Computed values

Task: estimate the GGA-PBEsol result for Ti3Mo3Al2C4 in P-3m1.
Answer: density 6.114 g/cm³, mean distance to the nearest neighbour 2.206 Å, lattice constant a 3.007 Å, lattice constant c 18.50 Å and mean distance from the Mo site to its first shell of neighbours 2.137 Å

Q: What does r²SCAN give for Li2GeMoSe6 in R-3?
A: The density is 5.283 g/cm³, the mean distance to the nearest neighbour is 2.532 Å, the lattice constant a is 6.494 Å, the lattice constant c is 16.94 Å and the mean distance from the Se site to its 3 nearest neighbours is 2.557 Å.

Q: What does r²SCAN give for Cs2ZrI6 in Fm-3m?
A: The density is 4.492 g/cm³, the mean distance to the nearest neighbour is 3.166 Å, the lattice constant a is 11.83 Å and the mean distance from the Zr site to its 6 nearest neighbours is 2.876 Å.
When it is measured, a = 11.613 Å (K2PtCl6 type).

Task: estimate the GGA-PBEsol result for ordered In₀.₅Al₀.₅Sb in #156.
Answer: density 5.023 g/cm³, mean distance to the nearest neighbour 2.710 Å, lattice constant a 4.470 Å, lattice constant c 7.360 Å and mean distance from the Sb site to its 4 nearest neighbours 2.746 Å